{"compound": "amorphous In-Zn-O with In:Zn = 1:5", "system": "O atom (neighbours Zn at 1.99 Å (which has 4 O), Zn at 2.02 Å (4 O), Zn at 2.02 Å (4 O), In at 2.21 Å (5 O); 2.44 Å from the defect) at an O vacancy (charge +2; the missing O was bonded to 2 In and 2 Zn; nearest metals Zn at 2.0 Å, In at 2.4 Å, Zn at 2.6 Å, In at 2.9 Å and Zn at 3.3 Å)", "method": "r2SCAN with half a core hole", "remark": "such values missed their lab check; a learned potential made the glass", "O K-edge XAS onset shift vs. the same atom in the defect-free structure [eV]": -0.36, "E_centroid(with defect) − E_centroid(without defect) for the same atom's O K-edge absorption [eV]": 0.03}
{"compound": "amorphous In-Ga-Zn oxide (In:Ga:Zn = 3:2:1)", "system": "O atom (neighbours Ga at 1.91 Å (which has 5 O), Zn at 1.97 Å (4 O), Ga at 1.98 Å (4 O), In at 2.23 Å (6 O); 2.34 Å from the defect) at an O vacancy (charge 0; the missing O was bonded to 1 In, 2 Ga and 1 Zn; nearest metals In at 1.6 Å, Ga at 1.6 Å, Ga at 2.7 Å, Zn at 3.1 Å and Ga at 3.2 Å)", "method": "r2SCAN with half a core hole", "remark": "such values missed their lab check; a learned potential made the glass; the structure isn't a minimum in HSE06", "O K-edge XAS onset shift vs. the same atom in the defect-free structure [eV]": -0.48, "E_centroid(with defect) − E_centroid(without defect) for the same atom's O K-edge absorption [eV]": -0.17}
{"compound": "In-Ga-Zn oxide (amorphous, 4:2:3 metal atomic ratio)", "system": "O atom (of a hydroxyl; neighbours Zn at 1.97 Å (which has 4 O), In at 2.11 Å (5 O); H at 0.967 Å; 0.97 Å from the defect) at interstitial H (charge +1; as a hydroxyl; nearest metals Zn at 2.5 Å, In at 2.6 Å, Ga at 2.6 Å, In at 3.3 Å and Ga at 3.4 Å)", "method": "r2SCAN with a full core hole", "remark": "such values missed their lab check; a learned potential made the glass; includes a lasting rearrangement of the glass", "O K-edge XAS onset shift vs. the same atom in the defect-free structure [eV]": 1.29, "E_centroid(with defect) − E_centroid(without defect) for the same atom's O K-edge absorption [eV]": 0.76}
{"compound": "amorphous In-Ga-Zn oxide (In:Ga:Zn = 3:1:2)", "system": "O atom (of a hydroxyl; neighbours Zn at 2.11 Å (which has 4 O), In at 2.17 Å (5 O), In at 2.34 Å (6 O); H at 0.980 Å; 0.98 Å from the defect) at interstitial H (charge +1; as a hydroxyl; nearest metals Zn at 2.4 Å, In at 2.5 Å, Zn at 2.7 Å, In at 2.8 Å and Ga at 2.8 Å)", "method": "r2SCAN with a full core hole", "remark": "such values missed their lab check; a learned potential made the glass", "O K-edge XAS onset shift vs. the same atom in the defect-free structure [eV]": 2.23, "E_centroid(with defect) − E_centroid(without defect) for the same atom's O K-edge absorption [eV]": 0.60}
{"compound": "amorphous Ga-Zn-O with Ga:Zn = 1:1", "system": "O atom (of a hydroxyl; neighbours Ga at 1.89 Å (which has 4 O), Ga at 1.92 Å (4 O); H at 0.982 Å; 0.98 Å from the defect) at interstitial H (charge +1; as a hydroxyl; nearest metals Ga at 2.4 Å, Ga at 2.5 Å, Ga at 2.6 Å, Zn at 2.9 Å and Zn at 3.1 Å)", "method": "r2SCAN with half a core hole", "remark": "such values missed their lab check; a learned potential made the glass; includes a lasting rearrangement of the glass", "O K-edge XAS onset shift vs. the same atom in the defect-free structure [eV]": 1.51, "E_centroid(with defect) − E_centroid(without defect) for the same atom's O K-edge absorption [eV]": 1.23}
{"compound": "In-Ga-Zn oxide (amorphous, 2:3:1 metal atomic ratio)", "system": "O atom (neighbours Ga at 1.90 Å (which has 3 O), Zn at 1.94 Å (4 O), In at 2.13 Å (5 O); 1.94 Å from the defect) at an O vacancy (charge 0; the missing O was bonded to 2 In, 1 Ga and 1 Zn; nearest metals Ga at 1.6 Å, In at 1.7 Å, Zn at 2.1 Å, In at 2.5 Å and In at 3.5 Å)", "method": "r2SCAN with a full core hole", "remark": "such values missed their lab check; a learned potential made the glass", "O K-edge XAS onset shift vs. the same atom in the defect-free structure [eV]": -0.23, "E_centroid(with defect) − E_centroid(without defect) for the same atom's O K-edge absorption [eV]": -0.81}
{"compound": "amorphous InGaZnO4 of low density (5.53 g/cm³)", "system": "O atom (neighbours Ga at 1.82 Å (which has 4 O), Zn at 1.95 Å (4 O), Ga at 1.96 Å (3 O); 3.04 Å from the defect) at an O vacancy (charge 0; the missing O was bonded to 1 In and 2 Ga; nearest metals Ga at 1.5 Å, In at 1.7 Å, Ga at 2.5 Å, Zn at 3.3 Å and In at 3.4 Å)", "method": "r2SCAN with half a core hole", "remark": "such values missed their lab check; a learned potential made the glass", "O K-edge XAS onset shift vs. the same atom in the defect-free structure [eV]": -0.70, "E_centroid(with defect) − E_centroid(without defect) for the same atom's O K-edge absorption [eV]": 0.33}
{"compound": "amorphous In-Zn-O with In:Zn = 2:1", "system": "O atom (neighbours In at 2.08 Å (which has 6 O), In at 2.10 Å (5 O), In at 2.14 Å (5 O); 2.88 Å from the defect) at an O vacancy (charge 0; the missing O was bonded to 3 In; nearest metals In at 1.6 Å, In at 2.0 Å, In at 2.3 Å, In at 3.6 Å and In at 3.6 Å)", "method": "LAK with a full core hole on r2SCAN geometries", "remark": "such values missed their lab check; a learned potential made the glass; it may ionize in a larger cell", "O K-edge XAS onset shift vs. the same atom in the defect-free structure [eV]": -0.15, "E_centroid(with defect) − E_centroid(without defect) for the same atom's O K-edge absorption [eV]": -0.09}
{"compound": "amorphous In-Ga-Zn oxide (In:Ga:Zn = 1:1:2)", "system": "O atom (neighbours Ga at 1.94 Å (which has 4 O), Zn at 2.00 Å (4 O), Zn at 2.02 Å (3 O), Zn at 2.04 Å (4 O); 2.5 Å from the defect) at an O vacancy (charge 0; the missing O was bonded to 2 In and 2 Zn; nearest metals Zn at 1.6 Å, In at 1.9 Å, In at 2.4 Å, Zn at 2.6 Å and Ga at 3.3 Å)", "method": "LAK with a full core hole on r2SCAN geometries", "remark": "such values missed their lab check; a learned potential made the glass", "O K-edge XAS onset shift vs. the same atom in the defect-free structure [eV]": -0.21, "E_centroid(with defect) − E_centroid(without defect) for the same atom's O K-edge absorption [eV]": -0.15}
{"compound": "amorphous In-Ga-O with In:Ga = 3:1", "system": "O atom (of a hydroxyl; neighbours In at 2.18 Å (which has 6 O), In at 2.20 Å (6 O), In at 2.24 Å (6 O); H at 1.022 Å; 1.02 Å from the defect) at interstitial H (charge +1; as a hydroxyl; nearest metals In at 2.4 Å, In at 2.4 Å, In at 2.8 Å, In at 2.9 Å and In at 2.9 Å)", "method": "LAK with a full core hole on r2SCAN geometries", "remark": "such values missed their lab check; a learned potential made the glass", "O K-edge XAS onset shift vs. the same atom in the defect-free structure [eV]": 1.42, "E_centroid(with defect) − E_centroid(without defect) for the same atom's O K-edge absorption [eV]": 1.55}
{"compound": "amorphous Ga-Zn-O with Ga:Zn = 5:1", "system": "O atom (of a hydroxyl; neighbours Ga at 1.89 Å (which has 4 O), Ga at 1.92 Å (4 O); H at 0.972 Å; 0.97 Å from the defect) at interstitial H (charge +1; as a hydroxyl; nearest metals Ga at 2.4 Å, Ga at 2.5 Å, Ga at 2.9 Å, Ga at 3.1 Å and Zn at 3.3 Å)", "method": "r2SCAN with half a core hole", "remark": "such values missed their lab check; a learned potential made the glass", "O K-edge XAS onset shift vs. the same atom in the defect-free structure [eV]": 2.07, "E_centroid(with defect) − E_centroid(without defect) for the same atom's O K-edge absorption [eV]": 1.35}
{"compound": "amorphous In-Ga oxide (In:Ga = 1:2)", "system": "O atom (neighbours Ga at 1.90 Å (which has 4 O), Ga at 2.02 Å (5 O), In at 2.04 Å (4 O); 3.97 Å from the defect) at an O vacancy (charge +2; the missing O was bonded to 3 Ga; nearest metals Ga at 2.1 Å, Ga at 2.4 Å, Ga at 2.5 Å, In at 3.2 Å and Ga at 3.3 Å)", "method": "r2SCAN with half a core hole", "remark": "such values missed their lab check; a learned potential made the glass", "O K-edge XAS onset shift vs. the same atom in the defect-free structure [eV]": -0.37, "E_centroid(with defect) − E_centroid(without defect) for the same atom's O K-edge absorption [eV]": -0.19}
{"compound": "amorphous In-Zn-O with In:Zn = 1:2", "system": "O atom (neighbours Zn at 1.93 Å (which has 4 O), Zn at 1.97 Å (4 O), Zn at 1.97 Å (4 O), In at 2.20 Å (5 O); 2.74 Å from the defect) at an O vacancy (charge 0; the missing O was bonded to 2 In and 2 Zn; nearest metals Zn at 1.7 Å, In at 2.1 Å, In at 2.1 Å, Zn at 2.7 Å and Zn at 3.3 Å)", "method": "r2SCAN with a full core hole", "remark": "such values missed their lab check; a learned potential made the glass; it may ionize in a larger cell", "O K-edge XAS onset shift vs. the same atom in the defect-free structure [eV]": -0.47, "E_centroid(with defect) − E_centroid(without defect) for the same atom's O K-edge absorption [eV]": -0.18}
{"compound": "In-Ga-Zn oxide (amorphous, 1:3:6 metal atomic ratio)", "system": "O atom (neighbours Ga at 1.96 Å (which has 4 O), Ga at 1.98 Å (4 O), Zn at 1.98 Å (4 O), Zn at 2.24 Å (4 O); 2.81 Å from the defect) at an O vacancy (charge +2; the missing O was bonded to 2 Ga and 2 Zn; nearest metals Zn at 2.1 Å, Ga at 2.5 Å, Zn at 2.5 Å, Ga at 3.3 Å and Ga at 3.3 Å)", "method": "r2SCAN with half a core hole", "remark": "such values missed their lab check; a learned potential made the glass; includes a lasting rearrangement of the glass", "O K-edge XAS onset shift vs. the same atom in the defect-free structure [eV]": 0.06, "E_centroid(with defect) − E_centroid(without defect) for the same atom's O K-edge absorption [eV]": -0.28}
{"compound": "In-Ga-Zn oxide (amorphous, 1:4:1 metal atomic ratio)", "system": "O atom (neighbours Ga at 1.85 Å (which has 4 O), Ga at 1.95 Å (5 O), In at 2.10 Å (5 O); 2.66 Å from the defect) at an O vacancy (charge 0; the missing O was bonded to 3 In and 1 Ga; nearest metals Ga at 1.6 Å, In at 1.8 Å, In at 2.6 Å, In at 2.7 Å and Ga at 3.2 Å)", "method": "r2SCAN with a full core hole", "remark": "such values missed their lab check; a learned potential made the glass", "O K-edge XAS onset shift vs. the same atom in the defect-free structure [eV]": -0.14, "E_centroid(with defect) − E_centroid(without defect) for the same atom's O K-edge absorption [eV]": 0.00}
{"compound": "In-Ga-Zn oxide (amorphous, 1:2:1 metal atomic ratio)", "system": "O atom (neighbours Ga at 1.85 Å (which has 4 O), Zn at 1.92 Å (4 O), In at 2.06 Å (4 O); 3.03 Å from the defect) at an O vacancy (charge 0; the missing O was bonded to 1 In, 1 Ga and 1 Zn; nearest metals Ga at 1.7 Å, Zn at 1.7 Å, In at 2.9 Å, Ga at 3.1 Å and Ga at 3.2 Å)", "method": "r2SCAN with half a core hole", "remark": "such values missed their lab check; a learned potential made the glass; includes a lasting rearrangement of the glass", "O K-edge XAS onset shift vs. the same atom in the defect-free structure [eV]": -0.32, "E_centroid(with defect) − E_centroid(without defect) for the same atom's O K-edge absorption [eV]": -0.09}
{"compound": "amorphous Ga-Zn-O with Ga:Zn = 1:5", "system": "O atom (of a hydroxyl; neighbours Ga at 1.90 Å (which has 4 O), Zn at 2.19 Å (4 O), Zn at 2.41 Å (4 O); H at 0.991 Å; 0.99 Å from the defect) at interstitial H (charge +1; as a hydroxyl; nearest metals Zn at 2.4 Å, Ga at 2.5 Å, Zn at 2.6 Å, Zn at 2.6 Å and Zn at 2.8 Å)", "method": "r2SCAN with half a core hole", "remark": "such values missed their lab check; a learned potential made the glass; includes a lasting rearrangement of the glass", "O K-edge XAS onset shift vs. the same atom in the defect-free structure [eV]": 1.17, "E_centroid(with defect) − E_centroid(without defect) for the same atom's O K-edge absorption [eV]": 1.37}
{"compound": "amorphous In-Ga-Zn oxide (In:Ga:Zn = 2:1:3)", "system": "O atom (of a hydroxyl; neighbours Zn at 2.01 Å (which has 4 O), Ga at 2.19 Å (5 O), In at 2.21 Å (6 O); H at 0.980 Å; 0.98 Å from the defect) at interstitial H (charge +1; as a hydroxyl; nearest metals Zn at 2.3 Å, In at 2.3 Å, Zn at 2.4 Å, Ga at 2.7 Å and Zn at 3.0 Å)", "method": "r2SCAN with half a core hole", "remark": "such values missed their lab check; a learned potential made the glass", "O K-edge XAS onset shift vs. the same atom in the defect-free structure [eV]": 1.82, "E_centroid(with defect) − E_centroid(without defect) for the same atom's O K-edge absorption [eV]": 1.48}
{"compound": "amorphous In-Ga-O with In:Ga = 2:1", "system": "O atom (of a hydroxyl; neighbours Ga at 1.98 Å (which has 5 O), Ga at 2.10 Å (5 O), In at 2.14 Å (6 O); H at 1.005 Å; 1.01 Å from the defect) at interstitial H (charge +1; as a hydroxyl; nearest metals Ga at 2.5 Å, Ga at 2.6 Å, In at 2.7 Å, In at 2.8 Å and In at 2.9 Å)", "method": "LAK with a full core hole on r2SCAN geometries", "remark": "such values missed their lab check; a learned potential made the glass", "O K-edge XAS onset shift vs. the same atom in the defect-free structure [eV]": 2.02, "E_centroid(with defect) − E_centroid(without defect) for the same atom's O K-edge absorption [eV]": 1.31}
{"compound": "amorphous In-Zn-O with In:Zn = 5:1", "system": "O atom (of a hydroxyl; neighbours In at 2.27 Å (which has 5 O), In at 2.39 Å (6 O), In at 2.43 Å (6 O); H at 0.976 Å; 0.98 Å from the defect) at interstitial H (charge +1; as a hydroxyl; nearest metals In at 2.4 Å, In at 2.5 Å, In at 2.6 Å, In at 2.8 Å and In at 3.3 Å)", "method": "r2SCAN with a full core hole", "remark": "such values missed their lab check; a learned potential made the glass", "O K-edge XAS onset shift vs. the same atom in the defect-free structure [eV]": 1.85, "E_centroid(with defect) − E_centroid(without defect) for the same atom's O K-edge absorption [eV]": 0.57}
{"compound": "In-Ga-Zn oxide (amorphous, 3:1:1 metal atomic ratio)", "system": "O atom (neighbours In at 2.08 Å (which has 5 O), In at 2.20 Å (6 O), In at 2.22 Å (5 O), In at 2.34 Å (5 O); 2.47 Å from the defect) at an O vacancy (charge +2; the missing O was bonded to 3 In and 1 Zn; nearest metals In at 2.2 Å, In at 2.4 Å, Zn at 2.7 Å, In at 2.7 Å and Zn at 2.9 Å)", "method": "r2SCAN with half a core hole", "remark": "such values missed their lab check; a learned potential made the glass", "O K-edge XAS onset shift vs. the same atom in the defect-free structure [eV]": -0.33, "E_centroid(with defect) − E_centroid(without defect) for the same atom's O K-edge absorption [eV]": -0.07}
{"compound": "In-Ga-Zn oxide (amorphous, 2:2:1 metal atomic ratio)", "system": "O atom (of a hydroxyl; neighbours Ga at 2.08 Å (which has 5 O), In at 2.23 Å (6 O), In at 2.33 Å (5 O); H at 0.973 Å; 0.97 Å from the defect) at interstitial H (charge +1; as a hydroxyl; nearest metals Ga at 2.5 Å, In at 2.7 Å, Ga at 2.8 Å, Zn at 2.8 Å and In at 2.9 Å)", "method": "r2SCAN with half a core hole", "remark": "such values missed their lab check; a learned potential made the glass", "O K-edge XAS onset shift vs. the same atom in the defect-free structure [eV]": 1.87, "E_centroid(with defect) − E_centroid(without defect) for the same atom's O K-edge absorption [eV]": 1.11}
{"compound": "amorphous Ga-Zn-O with Ga:Zn = 2:1", "system": "O atom (neighbours Ga at 1.83 Å (which has 3 O), Ga at 1.98 Å (5 O), Ga at 2.07 Å (5 O); 2.87 Å from the defect) at an O vacancy (charge 0; the missing O was bonded to 2 Ga and 1 Zn; nearest metals Ga at 1.5 Å, Ga at 1.6 Å, Zn at 1.6 Å, Zn at 3.7 Å and Ga at 3.8 Å)", "method": "r2SCAN with half a core hole", "remark": "such values missed their lab check; a learned potential made the glass", "O K-edge XAS onset shift vs. the same atom in the defect-free structure [eV]": -0.89, "E_centroid(with defect) − E_centroid(without defect) for the same atom's O K-edge absorption [eV]": -0.10}
{"compound": "amorphous In-Ga-O with In:Ga = 1:5", "system": "O atom (of a hydroxyl; neighbours Ga at 1.87 Å (which has 4 O), In at 2.19 Å (5 O); H at 0.999 Å; 1.0 Å from the defect) at interstitial H (charge +1; as a hydroxyl; nearest metals Ga at 2.4 Å, In at 2.6 Å, Ga at 2.7 Å, Ga at 2.9 Å and Ga at 3.0 Å)", "method": "r2SCAN with a full core hole", "remark": "such values missed their lab check; a learned potential made the glass", "O K-edge XAS onset shift vs. the same atom in the defect-free structure [eV]": 1.20, "E_centroid(with defect) − E_centroid(without defect) for the same atom's O K-edge absorption [eV]": 0.77}